First-principles data

Calculations on a loss peak (mostly the Si-O stretch of O bonded to Hf and Si) in the infrared difference spectrum (after less before, reacting groups only, field normal to the surface, 20 cm-1 line width) of the step O-Hf(C5H5)(NMe2)(OH)* + H2O → O-Hf(C5H5)(OH)2* + HNMe2 (earlier: HfCp(NMe2)3 binds at O-H and loses NMe2 as HNMe2, then H2O replaces the grafted group's NMe2 with OH, releasing HNMe2) on (101) surface of α-cristobalite SiO2 with 4.9 Q³ silanols/nm² (lateral cell size 1.6 nm²) with r2SCAN+rVV10 (remark: not checked against measurements; the product may have lower forms) yield an IR intensity loss per cell (equivalent single line of the same peak height) of 250 km/mol.